First-principles data

At the r2SCAN meta-GGA level, an O atom (bonded to 1 In, 1 Ga and 2 Zn; 3.45 Å from the defect) at an O vacancy (charge 0; the missing O was bonded to 2 In and 1 Ga; nearest metals In at 1.9 Å, In at 2.0 Å, Ga at 2.9 Å, Zn at 3.9 Å and Zn at 4.0 Å) in low-density amorphous structure of InGaZnO4 at 5.53 grams per cubic centimetre (remark: not checked against measurements; a learned potential made the glass; with the core hole its sign may differ) shows an O 1s binding energy shift without final-state effects, relative to the O average in the defect-free film of 0.13 eV and a change in the atom's initial-state O 1s binding energy on introducing the defect of -0.14 eV.

According to harmonic transition-state theory on optB88-vdW//rev-vdW-DF2, the reaction Ru(C6H6)(chd)* → Ru(cyclo[CCHCHCHCHCH])(chd)* + H* on Ru(0001) precovered with 3.8 CO per nm² (1.59 nm² cell, chd: 1,3-cyclohexadiene) (remark: the same calculation in rev-vdW-DF2 missed its lab check on clean surfaces' barriers; any barrier to entering the layer is left out) has a log10 γ (reaction probability per gas-phase collision with the surface, no blocking by the layer, 300 °C) of 0.0.

At the HSE06 hybrid DFT level, an Al DB with three N back bonds near the Si3N4/Al0.25Ga0.75N interfaces on the polar faces (0.7 Å into the Al0.25Ga0.75N from interface 1, the metal face, (0001), of Al0.25Ga0.75N against Si3N4, total charge +1, reaction: Al-H + H on an anion → bare Al + H2) (remark: one path at one site in one model; not checked against measurements) shows a forward barrier height of 1.09 eV, a reverse barrier of 0.19 eV and an energy difference between final and initial states, E_f − Ei of 0.90 eV.

At the r2SCAN+rVV10//rev-vdW-DF2 level, Al(C2H5)F(ads) on Al3Ta(110) with Al termination (remark: the same calculation in rev-vdW-DF2 missed its lab check) shows a ΔE_form (ref. Al(s), CH4(g), HF(g), H2(g)) of -1.01 eV.

At the r2SCAN-D4//rev-vdW-DF2 level, solid Ir(C15H26P)(CO) (C15H26P has SMILES CCP(CC)CC[c-]1c(C)c(C)c(C)c1C) (molecular solid, space group: P21/c, formula units per primitive cell: 4) (remark: the same calculation in rev-vdW-DF2 missed its lab check on differences between like compounds) shows a static sublimation energy without vibrational contributions of 123.8 kJ/mol, an enthalpy of sublimation at 298 K, estimated as the static sublimation energy minus 2RT of 118.8 kJ/mol and a D4 contribution to ΔE_sub (static) of 76.7 kJ/mol.

According to HSE06 on r2SCAN+rVV10 geometries, a pair of scandium atoms replacing aluminum at the 180-degree domain wall on (21-30) in wurtzite AlN (IDB* domain wall, kink-to-kink distance 2½ cells, step carried by the kinks already present, charge 0, two-site defect at (0.333, 0.667, 0) and (-0.333, 0.333, 0.5) of the nonpolar parent unit cell, planar defect density of 1 per 82 Å² of wall) (remark: not checked against measurements) has an Eb to the domain wall (positive if attractive) of 0.023 eV and an absolute energy difference between the two domains of 0.000 eV.

At the GGA-PBEsol level, cadmium telluride (space group F-43m) (under [110] uniaxial tensile stress) shows a true stress at 1% tensile strain of 0.40 GPa, a true stress at 2.5% tensile strain of 0.97 GPa, a true stress at 5% tensile strain of 1.86 GPa, a true stress at 7.5% tensile strain of 2.68 GPa, a true stress at 10% tensile strain of 3.39 GPa and a true stress at 12.5% tensile strain of 3.98 GPa.

At the ωB97M-V//ωB97X-D3(BJ) level, the gas-phase dissociative electron attachment e⁻ + Hf(NEt2)2 → Hf(NEt2) + NEt2⁻ (remark: not checked against measurements) shows a 0 K thermochemical limit for the reaction of 3.07 eV.

At the transition-state theory on RPBE//r2SCAN+rVV10 level, the etch step (*O)3Si(OH) + HCl(g) → (*O)2SiCl(OH) + *OH (HCl breaking the Si-O back bond) on amorphous SiO2 with 4.1 OH per nm² (at a site where one Si atom starts bonded to O at 1.60, O at 1.63, O at 1.64, O at 1.64 Å, 1.45 nm² cell) (remark: r2SCAN+rVV10 missed its lab check on barriers; one patch of a glass that a learned potential made; one site of one small amorphous model; the surface is metastable, as it has a lower form) shows a common logarithm of the reaction frequency per free site in s⁻¹ at 25 °C, gas supplied at 1 Torr of -22.5, a common logarithm of the reaction frequency per free site in s⁻¹ at 250 °C, gas supplied at 1 Torr of -11.9 and a common logarithm of the reaction frequency per free site in s⁻¹ at 600 °C, gas supplied at 1 Torr of -6.1.

According to HSE06-D3(BJ)//r2SCAN+rVV10, the reaction CH3* + H* → CH4(g) (recombinative desorption) at two neighbouring top atoms (Ga-CH3 and Ga-H) on GaN(0001) with co-adsorbed H on surrounding sites (three-quarters of the surface atoms H-terminated, A = 1.05 nm² per cell) (remark: r2SCAN+rVV10 missed its lab check on barriers) has an Ea of 2.63 eV and a ΔE‡_rev (adsorbed products) of 0.55 eV.

At the ωB97M-V/C-PCM//B3LYP-D4 level, the aqueous cleavage of the Al-O bond of [AlF2(H2O)3-OH2]⁺ by water (3 further explicit waters, in pure water, water exchange) (remark: this method missed its lab check; the change with temperature is unreliable; ωB97M-V's barriers on metals are below measured ones) shows a log10(k_Eyring/s⁻¹) per bond at 80 °C in pure water of 7.1 and a log10(k_Eyring/s⁻¹) per bond at 160 °C in pure water of 6.5.

According to PBE0-D3(BJ), gaseous CoCl2(SMe2) has a spin-state splitting EBS-doublet − E_quartet of 71.7 kJ/mol.

At the LAK + Boltzmann transport with a constant mean free path level, Ca2AgSi3 (space group Fmmm) (r2SCAN-relaxed structure, a < b < c) (remark: not checked against measurements) shows a transverse orbital magnetoresistance Δρ/ρ at Bλ = 100 T nm (averaged over three axes) of 0.71 %, a transverse orbital magnetoresistance Δρ/ρ at Bλ = 1000 T nm (averaged over three axes) of 36 %, an orbital Δρ/ρ (B ∥ I, three-axis average, Bℓ = 100 T nm) of 0.16 % and an orbital Δρ/ρ (B ∥ I, three-axis average, Bℓ = 1000 T nm) of 2.6 %.

At the B2GP-PLYP-D3(BJ)//ωB97X-D3(BJ) level, the dissociative attachment process e + RhClBr2 → Br + RhClBr⁻ in the gas phase (remark: not checked against measurements; a ground state's spin is unsure) shows a 0 K thermochemical limit for the reaction of -1.50 eV.

At the DD-PBE0 on r2SCAN geometries level, an extra Cu atom in fluorosilicate glass (SiOF) with 7% F (charge 0, mean over cells' lowest sites) (remark: not checked against measurements; the glass is a bond-switching model) shows a solution energy with a gas-phase Cu atom as reference of 0.30 eV.

According to transition-state theory on optB88-vdW//r2SCAN+rVV10 (no better than guessing on published processes), the initial uptake of HfCl4 with no inhibitor on θ-TaN(0001), with a full layer of NH in the places of the next N versus amorphous SiO2 with 4.1 OH per nm² (precursor pressure of 10 Pa) (remark: r2SCAN+rVV10 missed its lab check on sticking probabilities; first steps on ideal surfaces, not a film's selectivity; one patch of a glass that a learned potential made; the slab has a lower form; this approach missed its lab check on selectivity) has a log10 of the uptake rate on NH-covered TaN over that on SiO2 (150 °C) of 0.0, a log10 of the uptake rate on NH-covered TaN over that on SiO2 (250 °C) of 0.0 and a log10 of the uptake rate on NH-covered TaN over that on SiO2 (350 °C) of 0.1.

According to r2SCAN meta-GGA, a free-standing 0.63 nm diameter [110] nanowire of tantalum metal (space group Im-3m) (8-atom repeat unit) has a fraction of bulk bonds broken in the ideal cut (bond cutoff 3.44 Å) of 46 % and a ratio of undercoordinated to total atoms Nuc/N_tot for the ideal bulk truncation of 100 %.

According to r2SCAN+rVV10, (3-aminopropyl)triethoxysilane adsorbed on a-Si3N4 with an areal density of 4.3 per nm² for NH2 and 4.3 per nm² for NH (cell footprint 1.16 nm²) (remark: crowded by its periodic images; one patch of a glass that a learned potential made; the slab has a lower form) has a change in surface dipole moment per simulation cell upon adsorption (positive when its positive end faces outward) of 0.42 e Å, a ΔE_ZPE of adsorption of 0.10 eV and an entropy change on adsorption (harmonic approximation, 250 °C, 1 bar) of -243 J/(mol K).

At the r2SCAN meta-GGA level, an O atom (bonded to 2 In and 2 Zn; 3.94 Å from the defect) at an O vacancy holding two H (charge 0; as two H on metals; the missing O was bonded to 3 In and 1 Zn; nearest metals Zn at 2.1 Å, In at 2.2 Å, In at 2.3 Å, In at 2.5 Å and Zn at 3.1 Å) in amorphous mixed oxide of indium, gallium and zinc in the atomic proportions 4:2:3 (remark: such values missed their lab check; a learned potential made the glass) shows a C_Q (e²qQ/h) of ¹⁷O of -2.07 MHz and a quadrupolar asymmetry of 0.60.

At the non-spin-polarized r2SCAN+rVV10//rev-vdW-DF2 level, the dissociation step *CH3N(CH)CH → *CH3NCH + *CH on the (111) facet of Ir (remark: the same calculation in rev-vdW-DF2 missed its lab check; these minima needn't be the lowest) shows an intrinsic forward barrier from the minimum immediately before the transition state of 0.699 eV and a reverse Ea from the product-side minimum next to the TS of 1.309 eV.

According to RPBE//rev-vdW-DF2, the dissociation step *Al(CH3)2 → *Al(CH3) + *CH3 on the (111) facet of Rh (remark: no saddle was found on the path) has an Ea along the proposed path (from the adsorbed reactant) of 0.02 eV.

According to r2SCAN+rVV10, one Ar atom in amorphous Si28B24N54C8H10 cell representing SiBCN with 8 at.% H (at the bottleneck window of one cell, a ring made up of 8 Si, 3 B and 11 N, centered 1.98 Å from the nearest atom of the guest-free glass, shortest contact r(Ar···H) = 2.27 Å) (remark: the glass is a bond-switching model) has a diffusion jump length λ of 5.4 angstrom, a largest net host-atom displacement for the hop across the barrier of 0.3 angstrom, an activation energy for that single hop out of the shallower well (coarser computational settings) of 1.39 eV and a single-jump Ea from the more stable side (coarser settings) of 1.78 eV.

According to transition-state theory on ωB97M-V//r2SCAN+rVV10, H2 adsorbed on amorphous Al2O3 with 7.2 OH per nm², carrying the product of O-H* + WF6 → O-WF5* + HF (1.11 nm² supercell, gas pressure 10 Pa) (remark: not checked against measurements; one patch of a glass that a learned potential made; the precursor's own reaction is doubtful; the slab has a lower form) has a log10 θeq of the intact molecule at 250 °C, neglecting reactions of -7.8.

According to r2SCAN-D4//ωB97X-D3(BJ), the gas-phase dissociative electron attachment e⁻ + SnCp2 → SnCp⁻ (rearranged) + Cp (remark: not checked against measurements) has a 0 K thermochemical limit for the reaction of 1.68 eV.

At the B2GP-PLYP-D3(BJ)//ωB97X-D3(BJ) level, the gas-phase dissociative electron attachment e⁻ + 4-ClC6H4NH2 → C6H4Cl⁻ (SMILES Clc1cc[c]cc1) + NH2 (parent molecule: 4-chloroaniline) (remark: not checked against measurements) shows a 0 K thermochemical limit for the reaction of 3.04 eV.

According to transition-state theory on optB88-vdW//r2SCAN+rVV10, the reaction [C2F3O2]* + Hf(NMe2)4 → NMe2* + [C2F3O2]Hf(NMe2)3* (Hf(NMe2)4 = tetrakis(dimethylamido)hafnium) at a full inhibitor layer of CF3COOH (bound by CF3COOH + OH* → C2O2F3* + H2O; 4.2 per nm²), less one molecule per cell, on amorphous HfO2 with 6.7 OH per 100 Å² of surface (1.19 nm² supercell, gas pressure 10 Pa) (remark: not checked against measurements; from a constrained structure, not a true saddle; one patch of a glass that a learned potential made; the constraint may raise the top; with estimated vibrations) has a log10 of the first-order rate constant for reaction of the adsorbed species, in s⁻¹, at 250 °C of 1.4.

According to LAK on r2SCAN geometries, an In atom (bonded to 6 O; 3.53 Å from the defect) at interstitial H (charge -1; as H on metal; nearest metals In at 1.9 Å, Zn at 1.9 Å, Zn at 3.0 Å, In at 3.1 Å and In at 3.3 Å) in amorphous In-Ga-Zn oxide (In:Ga:Zn = 5:1:6) (remark: such values missed their lab check, which had only other elements; a learned potential made the glass; usually not the lowest form at this charge) has a ¹¹⁵In quadrupolar coupling constant C_Q of -132 MHz.

At the ωB97M(2)//PBE0-D3(BJ) level, the gas-phase reaction Ti(CH3)2Cp2 → Ti(CH3)2Cp + Cp (remark: not checked against measurements) shows a reaction enthalpy ΔrH at T = 298 K of 351.2 kJ/mol.

At the HISS level, a Cr-for-Ga substitution in beta-gallium(III) oxide (space group C2/m) (Ga site in a shell of 4 O, mean radius 1.84 Å, charge states +2 and +1 with net moments of 1 μB and 2 μB respectively, the +1 state being metastable) shows a total mass-weighted distortion ΔQ (+2/+1) of 1.96 amu^½ Å and a largest atomic displacement between the +2 and +1 charge states of 0.12 angstrom.

According to HSE06 on r2SCAN geometries, an O atom (bonded to 2 In and 2 Zn; 3.47 Å from the defect) at an O vacancy holding two H (charge 0; as two H on metals; the missing O was bonded to 3 In and 1 Ga; nearest metals Ga at 1.9 Å, In at 2.3 Å, In at 2.6 Å, In at 2.6 Å and Ga at 3.3 Å) in amorphous mixed oxide of indium, gallium and zinc in the atomic proportions 2:1:2 (remark: such values missed their lab check; a learned potential made the glass) has a C_Q (e²qQ/h) of ¹⁷O of -2.43 MHz.

At the DD-PBE0 on HSE06 geometries level, a Zr interstitial in silicon (charge +2, spin 1, about C3v symmetry, nucleus: Si with 4 Si at 2.34 to 2.46 Å and 1 Zr at 2.85 Å, 2.85 Å from the atom with the most spin, mean of 3 alike) shows a Voronoi spin population of the atom of 0.118 electrons.

At the PBE0-D3(BJ)/SMD//B3LYP-D4 level, the aqueous cleavage of the In-O bond of In(OH)2(H2O)-OGa(OH)2(H2O) (a cluster model of an oxide of In, Ga, Zn or Sn, such as IGZO or ITO) by HCl (explicit solvation by 3 extra waters, 1 molar etchant in preassociated form, bond from metal to entering group formed first) (remark: this method missed its lab check; the change with temperature is unreliable; the metal has fewer neighbors than in many solids, so may react far more easily than its film; the metal may hold too few waters; ωB97M-V's barriers on metals are below measured ones; forms with a further bridge, which can be much lower, were left out) shows a log10 of the Eyring rate constant per bond (s⁻¹) at 80 °C and 1 M preassociated etchant of 7.6.